| Formula | Symmetry | System | Theory | Remark | Result | lab value |
|---|---|---|---|---|---|---|
| ZnGa2S2Te2 | P1 | V_Zn^{0} center, relative to the pure elements, supercell of 35 atoms | r2SCAN | - | defect formation enthalpy ΔH_f 2.4 eV | - |
| NaGaGeO4 | I-4 | Cd_Ga center, 1 of 5 replaced | PBEsol+D3(BJ) | - | net μ_spin per cell 1 μ_B; highest spin magnetic moment among all atomic sites 0.212 μ_B | - |
| BaRu2As2 | - | (101) slab, thickness: approx. 8 Å, indexing: ordered cell, substitution: P for outermost As | LDA | - | density of electronic states g(E) within roughly 0.2 eV on either side of the Fermi level 0.800 states/eV per atom | - |
| IrIn2 | I4/mcm | (101) surface, 4.3 Å slab | r2SCAN+rVV10 | - | surface energy γ 1.1 J/m² | - |
| LaAg8Te6 | R-3 | - | MACE-MPA-0 (machine-learned potential) | - | min. optical phonon freq. at Γ (imag. as negative) 18.58 cm-1 | - |
| Hf4NbN4 | I4/m | (001) surface, 6.8 Å slab | HSE06 | - | work function Φ 3.0 eV | - |
| W3Pd13 | Amm2 | Hf substituting for W (next to 11 Pd and 1 W), 1 in 6 | r2SCAN | - | density of electronic states g(E) within roughly 0.4 eV on either side of the Fermi level 0.681 states/eV per atom | - |
| Hf5Fe4Cu | P4/mmm | (110) surface, 8.7 Å slab | HISS | doubtful | work function Φ 4.3 eV | - |
| Co2Pt | I4/mmm | (110) surface, 5.6 Å slab | HSE06 | doubtful: it includes the strain energy of another functional's geometry | surface energy γ 1.7 J/m² | - |
| Nb5C2 | P-1 | V_Nb^{0} center (site 1 of 3), 28-atom host supercell | r2SCAN | - | density of electronic states g(E) within roughly 0.4 eV on either side of the Fermi level 0.641 states/eV per atom | - |
| Ta2Nb3VN6 | P-6m2 | Sn_Nb center (site 2 of 2), 1 of 12 replaced | PBEsol+DMFT | - | largest persistent d-electron local moment in the paramagnet 0.264 μ_B; max. instantaneous d moment 1.752 μ_B | - |
| Sc4GaC2Sb | P-6m2 | V_Sb^{0} center, 32-atom host supercell | r2SCAN | - | density of electronic states g(E) within roughly 0.4 eV on either side of the Fermi level 0.345 states/eV per atom | - |
| GaBNP | - | Zn_Ga center in a sheet, 1 of 8 replaced | r2SCAN+D3(BJ) | doubtful: the moment doesn't fit the electron count, so bands are partly filled on this k-mesh | net μ_spin per cell 0.778 μ_B; highest spin magnetic moment among all atomic sites 0.126 μ_B | - |
| Au5Sb3 | Pmm2 | Pb_Sb center (site 1 of 3), 1 of 12 replaced | PBEsol | doubtful | energy of substitution 0.1 eV | - |
| Cd2CuP2O8 | P-1 | (001) surface, 6.5 Å slab | HSE06 | - | surface energy γ 0.3 J/m² | - |
| YScAuAg | F-43m | (110) surface, 9.8 Å slab | mBEEF | - | work function Φ 3.5 eV | - |
| Pb3SnSeTe3 | P4mm | - | HISS | - | calculated largest eigenvalue gap in the neighborhood of the Fermi level 0.388 eV; calculated energy gap between occupied and unoccupied states 0.388 eV | - |
| Ti3Sn | Pm-3m | - | MACE-MPA-0 (machine-learned potential) | - | average volume per atom 18 Å^3/atom | - |
| KMnCl3 | P4/mbm | - | LDA | not the ground state | highest spin magnetic moment among all atomic sites 4.435 μ_B | KMnCl3 (α, Pnma): ordered moment 4.6 μB (for Mn) |
| SnSi6 | Cm | neutral Si-on-Sn antisite (site 1 of 2), 42-atom cell | HSE06 | - | calculated largest eigenvalue gap in the neighborhood of the Fermi level 0.472 eV; calculated energy gap between occupied and unoccupied states 0.472 eV | - |
| Ag2GaBO4 | I-4 | - | HSE03 | - | calculated band gap E_g 1.8 eV | - |
| La2PtAl | R3m | - | PBEsol | - | B_0 49 GPa | - |
| cubic Li2S | - | H_i^{0} center, 48-atom host supercell | HSE06@PBE | doubtful | calculated largest eigenvalue gap in the neighborhood of the Fermi level 1.904 eV | - |
| CuAlTe2 | Pm | ultrathin sheet, 1 layer thick | HSE06+D3 | doubtful | ionisation energy 5.1 eV | - |
| GeSi4C2 | Cm | Ge_i^{0} center, relative to the pure elements, supercell of 42 atoms | LDA | doubtful: it includes the strain energy of another functional's geometry | defect formation enthalpy ΔH_f 2.0 eV | - |
| InGaSb2 | P4/mmm | - | r2SCAN | - | density of electronic states g(E) within roughly 0.4 eV on either side of the Fermi level 0.546 states/eV per atom; InSb–GaSb mixing energy (Fm-3m endmembers as reference) 32.65 meV atom⁻¹ | - |
| CuCdAlS3 | Cm | (010) surface, 7.6 Å slab | HSE06 | - | electron affinity χ 3.5 eV | - |
| Cs2AgCl7 | I4/mmm | (010) surface, 7.6 Å slab | HISS | - | calculated band gap E_g 2.4 eV | - |
| TiTa2W8 | - | (001) slab, thickness: approx. 14 Å, indexing: ordered cell, substitution: Nb for outermost W | HSEsol | - | work function Φ 3.8 eV | - |
| RuPdGa2 | - | (110) slab, slab thickness of about 9 Å | rev-vdW-DF2 | - | work function Φ 5.0 eV | - |
| ZrNb3C3 | R3m | V_Nb^{0} center (site 2 of 3), 28-atom host supercell | PBEsol | - | density of electronic states g(E) within roughly 0.4 eV on either side of the Fermi level 0.504 states/eV per atom | - |
| Cs2SnBr2I2 | I4/mmm | - | HSE06 | - | average volume per atom 48 Å^3/atom | - |